DFT results

Within r2SCAN+rVV10, TiBr4 adsorbed on Ir(111), with a quarter layer of O in fcc hollows (2×2) (coverage 0.98 per nm², intact) (remark: at best metastable, as a reacted form is lower in r2SCAN+rVV10; a bond of the surface opens) is found to have a shortest Ti_ads–Ir_surf bond distance of 3.24 angstrom, a shortest Br_ads–Ir_surf bond distance of 2.53 angstrom, a shortest Ti_ads–O_surf bond distance of 1.71 angstrom and a largest change in Br–Ti bond distance upon adsorption of 0.279 angstrom. TiCl4 adsorbed at the bare (110) facet of IrO2 (non-dissociative adsorption, θ = 0.83 nm⁻²) was studied in vdW-DF2 (remark: partly dissociated, with a bond stretched by over 18%; the thin slab distorts; at best metastable, as a reacted form is lower in r2SCAN+rVV10), where its shortest Ti_ads–Ir_surf bond distance equals 2.56 angstrom.